formula & symmetry & theory & remark & formation energy referenced to the R-3m phases of Rb2SrSe2O8 and Cs2SrSe2O8 [meV per atom] \\
\hline
CsRbSrSe2O8 & R3m & HSE06 & doubtful: the cell and its end members may not have kept one structure & 3.138 \\